DFT results

With r2SCAN+rVV10, we obtain for C9H12BNO4 (space group P21) a distance to the next valence band of 0.11 eV.
Calculations on triclinic AgZnF5 (space group P-1) with DFT (r2SCAN) yield a field gradient Vzz (Zn) of -5.19 ×10²¹ V/m², a field gradient's asymmetry (Zn) of 0.29, a quadrupole coupling size (Zn) of 15.3 MHz and a highest NQR line (Zn) of 4.52 MHz.
Calculations on orthorhombic ordered Cd0.5Zn0.5S (space group Pmc2_1) with DFT (r2SCAN) yield an electrons per atom (filled shells, Cd 4d) of 10, a band centre from the valence band top (filled shells, Cd 4d) of -7.70 eV, an electrons per atom (filled shells, Zn 3d) of 10, a band centre from the valence band top (filled shells, Zn 3d) of -6.05 eV, an electrons per atom (filled shells, S 3p) of 5.2 and a band centre from the valence band top (filled shells, S 3p) of -2.30 eV.
With DFT (r2SCAN), we obtain for triclinic Tl6OsF12 (space group P-1) a mean Bader basin volume (Tl) of 28.5 Å³, a mean Bader basin volume (Os) of 12.3 Å³ and a mean Bader basin volume (F) of 15.6 Å³.